With transition-state theory on rev-vdW-DF2//r²SCAN+rVV10, we obtain for the etch step (*O)2SiF2 + HF(g) → (*O)SiF3 + *OH (HF breaking the Si-O back bond; once the site has reacted with 1 HF) on amorphous SiO2 terminated with free OH groups at 1.4 per nm² (1.45 nm² slab cell, reaction at the Si with starting bonds of 1.58 and 1.58 Å to F and 1.59 and 1.61 Å to O, of which the 1.59 Å one is cleaved) (remark: r2SCAN+rVV10 missed its lab check on barriers; one patch of a glass that a learned potential made; one site of one small amorphous model; the surface is metastable, as it has a lower form) a log10 of the rate of crossing the barrier in s⁻¹ (from the gas at 1 Torr, per free site, 25 °C) of -5.4, a log10 of the rate of crossing the barrier in s⁻¹ (from the gas at 1 Torr, per free site, 250 °C) of -2.2, a log10 of the rate of crossing the barrier in s⁻¹ (from the gas at 1 Torr, per free site, 600 °C) of -0.4, a log10 of the rate constant of crossing the barrier in s⁻¹ (from the adsorbed state, 25 °C) of -2.6, a log10 of the rate constant of crossing the barrier in s⁻¹ (from the adsorbed state, 250 °C) of 3.7 and a log10 of the rate constant of crossing the barrier in s⁻¹ (from the adsorbed state, 600 °C) of 7.1.